* FeO3Sb (R-3, #148): r2SCAN+U+rVV10 density 5.00 g/cm³